compound & space group & theory & As–O nearest-neighbor distance [Å] & Co–O nearest-neighbor distance [Å] \\
\hline
Co2As2O5 & P-1 & r2SCAN+U & 1.76 & 1.97 \\